Simulation summary

Within HSE06, a substitutional oxygen dopant in trigonal Te (P3121) (remark: an unsure finite-size correction; a charge may not be stable; spin-orbit coupling matters here, and is left out; this method missed its lab check) is found to have a trap depth Ec − Et (0/-2) of 0.11 eV.
A Zn atom (bonded to 4 O; 3.55 Å from the defect) at an O vacancy (charge +2; the missing O was bonded to 3 Ga; nearest metals Ga at 1.8 Å, Ga at 1.8 Å, Ga at 2.3 Å, Zn at 3.3 Å and Zn at 3.4 Å) in amorphous Ga-Zn oxide (Ga:Zn = 1:1) was studied in HSE06 on r2SCAN geometries (remark: such values missed their lab check; a learned potential made the glass; includes a lasting rearrangement of the glass), where its ⁶⁷Zn quadrupole coupling C_Q (eQV_zz/h) equals 21.9 MHz.
Within r²SCAN, substitutional Ti on the Ru site in amorphous Ru46W28N26 (mean over sites) (remark: not checked against measurements; a learned potential made the glass; other atoms move most in some hops; some hops don't start from their lowest state; some hops differ from the host atom's; only 2 sites gave a value; sites were chosen for an easy hop of the host's atom) is found to have a vacancy-hop activation energy relative to Ru self-diffusion (migration barrier difference minus binding energy) of -1.06 eV.
An O atom (bonded to 1 In, 1 Ga and 1 Zn; 2.88 Å from the defect) at an O vacancy holding one H (charge -1; as H on metal; the missing O was bonded to 1 In, 2 Ga and 1 Zn; nearest metals Ga at 1.6 Å, Ga at 1.8 Å, Zn at 2.5 Å, In at 2.8 Å and Ga at 3.3 Å) in a-In–Ga–Zn–O with cation ratio In:Ga:Zn = 2:3:1 was studied in r²SCAN (remark: such values missed their lab check; a learned potential made the glass; metals trap two of the electrons, and in HSE06 such forms are almost never as stable as charge +1), where its C_Q(¹⁷O) equals -5.22 MHz and its EFG asymmetry parameter η equals 0.70.
RuCl2(CO)3(a) → RuCl2(CO)2(a) + CO(a) on silicon-precovered ruthenium (0001) at 11.8 Si nm⁻² (1.02 nm² cell) was studied in harmonic transition-state theory on optB88-vdW//rev-vdW-DF2 (remark: the same calculation in rev-vdW-DF2 missed its lab check on clean surfaces' barriers; the layer has a lower arrangement that the search missed; the barrier may be too high, as the path starts above the reactants' lowest state; the surface itself rearranges; the layer rearranges into a lower form than its reference; may be too fast, as any rise to the separated fragments isn't counted), where its base-10 logarithm of the reactive sticking coefficient at 300 °C equals 0.0.
La on Al's site next to a vacancy of O in α-Al2O3 (R-3c) (in its lowest form at each charge) was studied in HSE06 (remark: not checked against measurements), where its lowest eigenvalue of the elastic dipole tensor in charge state 0 (positive for lattice expansion) equals 14.1 eV, its intermediate eigenvalue of the elastic dipole tensor in charge state 0 (positive for lattice expansion) equals 27.5 eV and its elastic dipole tensor, max. principal value (q = 0, > 0 for expansion) equals 28.1 eV.
Within HSE06 on r2SCAN+rVV10 geometries, Cr-doped tetragonal (P42/nmc) Hf0.5Zr0.5O2 with Cr on 12.5% of cation sites and compensating vacancies on 3.12% of O sites (stress-free, one quasi-random Hf14Zr14Cr4O62 cell) (remark: the same calculation in r2SCAN+rVV10 missed its lab check; the tetragonal cell is distorted, and is tetragonal only on average) is found to have a ΔE relative to the polar Pca2_1 phase of 18.3 meV per formula unit.
Within r2SCAN with half a core hole, a random O atom in amorphous Ga2O3 (defect-free) (remark: such values missed their lab check; a learned potential made the glass) is found to have a normalized first moment of the O K-edge absorption spectrum over 528–548 eV (1 eV broadening, calibrated to the measured ZnO peak, 56-site average for O bound to 3 Ga) of 539.46 eV and a normalized first moment of the O K-edge absorption spectrum over 528–548 eV (1 eV broadening, calibrated to the measured ZnO peak, 5-site average for O bound to 4 Ga) of 539.45 eV.